DFT results

formula & space group & method & result & expt. \\
\hline
hexagonal Mo₃WN₄ & P-6m2 & PET-MAD-S 1.6 (machine-learned potential) & Voigt–Reuss–Hill shear modulus 158.3 GPa; isotropic Young's modulus in the Voigt–Reuss–Hill (VRH) scheme 398.4 GPa; c11 458.8 GPa; c12 196.8 GPa; c13 153.9 GPa; c33 549.7 GPa & - \\
BiSbS2Br2 & Pmn21 & PET-OMat-S+D3(BJ) (machine-learned potential) & Voigt–Reuss–Hill shear modulus 14.05 GPa; isotropic Young's modulus in the Voigt–Reuss–Hill (VRH) scheme 35.45 GPa; largest normal-mode wavenumber at the simulation cell's Brillouin-zone center 316.0 1/cm; formation energy referenced to the Pnma phases of SbSBr and BiSBr -1.984 meV atom⁻¹; νH 0.261 & - \\
cubic GaIn₃Sb₄ & P-43m & PET-MAD-S 1.6+D3(BJ) (machine-learned potential) & Voigt–Reuss–Hill shear modulus 21.80 GPa; isotropic Young's modulus in the Voigt–Reuss–Hill (VRH) scheme 56.37 GPa; largest normal-mode wavenumber at the simulation cell's Brillouin-zone center 197.3 1/cm; formation energy referenced to the F-43m phases of InSb and GaSb 14.10 meV atom⁻¹; νH 0.293; HV (empirical estimate) 3.293 GPa & - \\
trigonal K₉Te₃HF₂ & P-3m1 & PET-MAD-S 1.6 (machine-learned potential) & Voigt–Reuss–Hill shear modulus 13.91 GPa; isotropic Young's modulus in the Voigt–Reuss–Hill (VRH) scheme 34.26 GPa; largest normal-mode wavenumber at the simulation cell's Brillouin-zone center 670.6 1/cm; formation energy referenced to the Pm-3m phases of K₃TeF and K₃TeH -1.458 meV atom⁻¹ & - \\
trigonal W₃MoCr₄N₈ & P-3m1 & PET-OMat-S (machine-learned potential) & Voigt–Reuss–Hill shear modulus 191.9 GPa; isotropic Young's modulus in the Voigt–Reuss–Hill (VRH) scheme 468.7 GPa; c11 430.0 GPa; c12 119.5 GPa; c13 213.6 GPa; c33 680.0 GPa & - \\
orthorhombic InScYN₃ & Imm2 & r²SCAN+D3(BJ)-ATM & Voigt–Reuss–Hill shear modulus 112.7 GPa; isotropic Young's modulus in the Voigt–Reuss–Hill (VRH) scheme 281.7 GPa; νH 0.250; speed of sound (longitudinal, polycrystalline) 7.338 km s⁻¹; S-wave velocity of the polycrystalline material 4.239 km s⁻¹ & - \\
monoclinic WZrHf₂C₄ & C2/m & PET-MAD-S 1.6 (machine-learned potential) & Voigt–Reuss–Hill shear modulus 158.3 GPa; isotropic Young's modulus in the Voigt–Reuss–Hill (VRH) scheme 391.0 GPa; νH 0.235; speed of sound (longitudinal, polycrystalline) 6.219 km s⁻¹; S-wave velocity of the polycrystalline material 3.662 km s⁻¹; Debye characteristic temperature from elastic data 528.4 K & - \\
zinc-blende cadmium selenide & F-43m & PBE & Voigt–Reuss–Hill shear modulus 14.93 GPa; isotropic Young's modulus in the Voigt–Reuss–Hill (VRH) scheme 40.35 GPa; c11 56.77 GPa; c12 39.42 GPa; c44 21.47 GPa; νH 0.351 & CdSe (F-43m): Young's modulus 53 GPa (film, on GaSb (211)B substrate, nanoindentation); CdSe (P63mc): shear modulus 15.3 GPa, Poisson's ratio 0.37 \\
monoclinic Ga₅AsSb₄ & Cm & PET-OMat-S (machine-learned potential) & Voigt–Reuss–Hill shear modulus 29.67 GPa; isotropic Young's modulus in the Voigt–Reuss–Hill (VRH) scheme 73.29 GPa; νH 0.235; HV (empirical estimate) 4.481 GPa; speed of sound (longitudinal, polycrystalline) 4.032 km s⁻¹; S-wave velocity of the polycrystalline material 2.373 km s⁻¹ & - \\
trigonal CoSrO₂ & P3₁21 & rigid-ion Morse (force field) & Voigt–Reuss–Hill shear modulus 22.88 GPa; isotropic Young's modulus in the Voigt–Reuss–Hill (VRH) scheme 62.54 GPa; c11 120.1 GPa; c12 76.95 GPa; c13 56.70 GPa; c33 95.83 GPa & - \\
In4AlP4As & Cm & PET-OMat-S+D3(BJ) (machine-learned potential) & Voigt–Reuss–Hill shear modulus 32.29 GPa; isotropic Young's modulus in the Voigt–Reuss–Hill (VRH) scheme 83.29 GPa; largest normal-mode wavenumber at the simulation cell's Brillouin-zone center 420.4 1/cm; νH 0.290; HV (empirical estimate) 4.876 GPa; speed of sound (longitudinal, polycrystalline) 4.884 km s⁻¹ & - \\
monoclinic Zn₃CdMg₂O₆ & Pm & MACE-MPA-0 (machine-learned potential) & Voigt–Reuss–Hill shear modulus 59.81 GPa; isotropic Young's modulus in the Voigt–Reuss–Hill (VRH) scheme 158.2 GPa; largest normal-mode wavenumber at the simulation cell's Brillouin-zone center 541.8 1/cm; formation energy referenced to the Pm phases of MgZnO₂ and CdZnO₂ 21.64 meV atom⁻¹ & - \\